Computed values

- Bi$_{2}$GaHf$_{3}$Zr$_{3}$ in #189, +4.5% biaxial strain in (11$\bar{2}$0), no Poisson relaxation: MACE-MPA-0 (machine-learned potential) strain energy 56.21 meV atom⁻¹, mean biaxial stress (tension positive) 8.026 GPa
- ζ′-Au$_{5}$Sn, (11$\bar{2}$0) biaxial strain, ε = -1.5%: r2SCAN (remark: doubtful) strain energy 2.658 meV atom⁻¹
- Mo$_{3}$Si$_{2}$W$_{3}$ in #155, (0001) biaxial strain, ε = -1%: HSEsol+SOC strain energy 4.641 meV atom⁻¹, mean biaxial stress (tension positive) -5.275 GPa
- Mg$_{2}$N$_{3}$P in #36, +2.4% axial strain along [010] at fixed cross-section: r2SCAN strain energy 5.323 meV atom⁻¹, uniaxial normal stress (compression negative) 6.909 GPa